First-principles data

According to PET-OMAD-S (machine-learned potential), MgGa2Ge [#123] has an E_f of -0.06 eV atom⁻¹.
According to LDA, W2OF8 [C2/m] (+1.2% biaxial strain in the (001) plane) has a V/N of 14.0 Å3/atom.